Simulation summary

Q: What does rVV10 give for a 2D sheet of In2 S1 Te1 (space group R3m) (3 ML) (remark: doubtful)?
A: The VBM depth below vacuum is 5.94 eV.

Q: What does HSE06 give for the (010) double perovskite MgLa2PtO6 surface (slab thickness = 11.3 Å)?
A: The VBM depth below vacuum is 6.07 eV.

Task: estimate the LDA result for a 2D sheet of As1 Br1 S1 (space group P21/m) (2 ML).
Answer: VBM depth below vacuum 6.37 eV

Q: What does HISS give for the (100) As1 P1 Sr2 Zn1 surface (space group Cmc21) (slab thickness = 4.2 Å)?
A: The VBM depth below vacuum is 3.18 eV.

Task: estimate the r2SCAN+D3(BJ) result for the (001) P1 Pt1 S1 surface (space group P213) (slab thickness = 11.6 Å).
Answer: VBM depth below vacuum 5.42 eV

Q: What does LDA give for the (100) Hg1 Se1 surface (space group Pmmn) (slab thickness = 4.3 Å)?
A: The VBM depth below vacuum is 5.62 eV.
Measurements on Hg1 Se1 (F-43m) find an ionisation energy of 5.8 eV (photoelectric threshold).

Task: estimate the r2SCAN result for the (110) Ag2 Ge1 Hg1 S2 Se2 surface (space group Fmm2) (slab thickness = 11.5 Å).
Answer: VBM depth below vacuum 6.17 eV

Task: estimate the LDA result for the (100) surface of Pb2SnS3 (space group Imm2) (8.3 Å film).
Answer: VBM depth below vacuum 4.67 eV

Task: estimate the r2SCAN result for the (11-20) Mg2 Pb2 S5 Sn1 surface (space group R3m) (slab thickness = 5.9 Å).
Answer: VBM depth below vacuum 4.67 eV

Q: What does PBEsol give for the (11-20) Cd2 Mg1 S2 Te1 surface (space group P3m1) (slab thickness = 10.6 Å)?
A: The VBM depth below vacuum is 5.37 eV.

Q: What does PBEsol give for the (010) Ba2 Se3 surface (space group Cmc21) (slab thickness = 17.6 Å)?
A: The VBM depth below vacuum is 4.25 eV.

Task: estimate the r2SCAN+D4 result for the (010) surface of Mg3S2Se (space group Immm) (10.6 Å film).
Answer: VBM depth below vacuum 5.36 eV

Task: estimate the HSEsol result for the (100) orthorhombic CdSnO3 surface (slab thickness = 5.6 Å).
Answer: VBM depth below vacuum 7.04 eV

Task: estimate the BEEF-vdW result for the (110) surface of TiPtO4 (space group I41md) (13.8 Å film).
Answer: VBM depth below vacuum 7.22 eV

Task: estimate the r2SCAN+SOC result for the (100) As1 Li2 S4 Tl1 surface (space group I-42m) (slab thickness = 9.9 Å).
Answer: VBM depth below vacuum 6.19 eV

Q: What does LDA give for the (110) Cd1 Pb2 Sn1 Te4 surface (space group P4mm) (slab thickness = 6.3 Å)?
A: The VBM depth below vacuum is 4.66 eV.